Calculated properties

the midpoint of the slip by 1/6[11-2] on (111) in a random fcc Cu0.25Pd0.75 alloy, without segregation by DFT (r2SCAN) (remark: rough) -> normal displacement across the fault (positive for expansion) 0.06 angstrom
elementary step CH₂CHO* + * → CH₂CH* + O* on Mo(110) by harmonic transition-state theory on rev-vdW-DF2 (remark: this method missed its lab check on barriers) -> log10 of the forward rate coefficient in s⁻¹ at 200 °C 7.8, log10 of the forward rate coefficient in s⁻¹ at 300 °C 8.7, log10 of the forward rate coefficient in s⁻¹ at 400 °C 9.4, 300 °C reverse rate constant per site at unit coverages, log10(k/s⁻¹) -6.5
free-standing (001) slab of polar orthorhombic (Pca21) ZrO₂ with 4 cation layers, polar c axis, 2 H₂O adsorbed on each surface per 27 Å² cell, surfaces labeled by the as-cut polarization by PBEsol on r2SCAN+rVV10 geometries (remark: the same calculation in r2SCAN+rVV10 missed its lab check; the film left that phase as it relaxed, and what it became depends on the search; rough, as the bare film leaves this phase) -> adsorption energy per H₂O relative to the bare film (negative if favorable) -1.366 eV
β-Si₃N₄(0001) termination carrying 6.0 NH₂ + 6.0 NH per nm², C atom (in C8H11O2Si; bonded to 2 C and Si) of the adsorbed product of the step N-H* + SiPh(OMe)3 → N-SiPh(OMe)2* + MeOH, coverage 0.67 × 10¹⁴ cm⁻² by HSE06 ΔSCF on r2SCAN+rVV10 geometries (remark: not checked against measurements; the product may have lower forms) -> core-level C 1s binding-energy shift (relative to C bonded to 2 C and Si in gaseous SiPh(OMe)3) -1.13 eV
charge-compensated La/Ga co-doped polar orthorhombic ZrO₂ (Pca2_1) with La on 6.25% and Ga on 6.25% of cation sites and vacancies on 3.12% of O sites, fully relaxed, single Zr₂₈La₂Ga₂O₆₂ SQS by hybrid DFT (HSE06) (remark: not checked against measurements; the polar phase is strongly distorted) -> a lattice parameter 5.286 angstrom, b 5.089 angstrom, c lattice parameter 5.123 angstrom
an isolated pair of neutral F atoms, lowest electronic state found by scalar-relativistic r2SCAN -> HOMO eigenvalue at an interatomic distance of 0.7 Å -2.04 eV, HOMO eigenvalue at an interatomic distance of 0.8 Å -3.63 eV, HOMO eigenvalue at an interatomic distance of 0.9 Å -5.27 eV, HOMO eigenvalue at an interatomic distance of 1 Å -6.68 eV, HOMO eigenvalue at an interatomic distance of 1.1 Å -7.82 eV, HOMO eigenvalue at an interatomic distance of 1.2 Å -8.71 eV
reaction Ru(Me-amd)2(CO)2(g) + 7/2 CH3OH(g) → Ru(s) + 11/2 CO(g) + 2 N2(g) + 8 CH4(g), Me-amd: N,N'-dimethylacetamidinate by ωB97M(2) with measured sublimation enthalpies (remark: the same calculation in ωB97M-V missed its lab check) -> heat of reaction at 298 K (ΔH) -2.18 eV
a regular O atom near the interface of HfO2/SiO2 on Si(001), 1.3 Å into the amorphous SiO2 from interface 1, the upper (001) face of Si against SiO2, total charge +1, reaction: H in a bond of the channel → H on the interface's O by hybrid DFT (HSE06) (remark: one path at one site in one model; the reactants have a lower arrangement; not checked against measurements) -> forward activation energy 1.69 eV, ΔE_rxn 0.21 eV
CCHCHCHCCHC* → CCHCHCHC* + CHC* on Ni(111) by r2SCAN+rVV10//rev-vdW-DF2 (remark: the same calculation in rev-vdW-DF2 missed its lab check) -> activation energy from the adsorbed reactant 1.02 eV
gas-phase ion-pair formation e⁻ + SiMe2(NHMe) → SiMe(NHMe)⁺ + CH3⁻ + e⁻ by r2SCAN-D4//ωB97X-D3(BJ) (remark: not checked against measurements) -> Eth (thermochemical, 0 K) 9.71 eV
hexagonal NbSi₂ (niobium disilicide) (P6₄22), (112̄1) surface, outer planes as cut: NbSi/Si/NbSi2/NbSi at depths of 0.0/0.1/0.4/0.8 Å by RPBE//rev-vdW-DF2 (remark: not checked against measurements) -> specific surface energy 1.78 J/m2
wurtzite AlN (P63mc), Sc on Al's site, neutral, averaged over directions by r2SCAN + T-matrix and Boltzmann transport (remark: this method missed its lab check) -> defect density required to reduce the lattice thermal conductivity by 10% at 300 K 8.9e+18 cm⁻³, defect density required to reduce the lattice thermal conductivity by 50% at 300 K 1.6e+20 cm⁻³
cubic PdP₃ (palladium triphosphide) (Im3̄), relaxed using the r2SCAN functional by DFT (r2SCAN) -> G/A (ballistic) across (001) 0.305 ×10¹⁵ S/m², G/A (ballistic) across (110) 0.304 ×10¹⁵ S/m², G/A (ballistic) across (111) 0.306 ×10¹⁵ S/m²
CH₃I/CoSi₂(111) (Si-terminated) by rev-vdW-DF2 -> ZPE change on adsorption 0.01 eV, net atoms-in-molecules (AIM) charge of the adsorbate 0.14 e, work function shift on adsorption at 1 adsorbate per 1.12 nm² -0.84 eV, ω_max of the adsorbate (harmonic) 3103 cm⁻¹
gaseous ZrF4(OH2), name: aquatetrafluorozirconium by ωB97M-V//ωB97X-D3(BJ) -> Zr 4d character of the added electron's orbital in the dissociated anion 60 %, Zr 5s character of the added electron's orbital in the dissociated anion 31 %, F 2p character of the added electron's orbital in the dissociated anion 6 %, √⟨r²⟩ for the orbital holding the added electron in the fragmented anion 1.7 angstrom
otherwise clean Ge(001)-(2×1) surface, reaction Cl* + H* → HCl(g) (recombinative desorption) at the two atoms of one dimer (Ge-Cl and Si-H), surface cell area 2.56 nm² by rev-vdW-DF2//r2SCAN+rVV10 (remark: r2SCAN+rVV10 missed its lab check on barriers; the saddle may be that of another motion) -> activation energy 1.85 eV, reverse activation energy from an intermediate 1.04 eV, overall reaction barrier, maximum energy rise from any state to a subsequent state, including product desorption 1.95 eV